DFT results

## bond scission of adsorbed CH3N(C)CHCH(O)N(CH)CH3 that gives CH3N(C)CH(O)CHN(C)CH3* and H* on cobalt (0001)
harmonic transition-state theory on optB88-vdW//rev-vdW-DF2 results
remark: the same calculation in rev-vdW-DF2 missed its lab check on barriers
base-10 logarithm of the forward reaction rate constant in s⁻¹ at 200 °C: 12.0
base-10 logarithm of the forward reaction rate constant in s⁻¹ at 300 °C: 12.2
base-10 logarithm of the forward reaction rate constant in s⁻¹ at 400 °C: 12.4
lg(k_rev/s⁻¹) at 300 °C, site-normalised, unit coverages: 6.3